First-principles data

| formula | system | functional | Bader atomic charge of the Ir atom taking part in the reaction, at the transition state [e] | Bader atomic charge of the C atom taking part in the reaction, at the transition state [e] | Bader atomic charge of the H atom taking part in the reaction, at the transition state [e] |
|---|---|---|---|---|---|
| clean Ir(111) | reaction Hf(NMe2)4 → C8H23HfN4* + H* (by C-H scission; Hf(NMe2)4 = tetrakis(dimethylamido)hafnium) at a full inhibitor layer of (dimethylamino)trimethylsilane (bound by SiMe3(NMe2) → SiC5H14N* + ½ H2; 1.9 per nm²), less one molecule per cell,, 1.59 nm² surface unit cell | r2SCAN+rVV10 | 0.01 | 0.33 | 0.01 |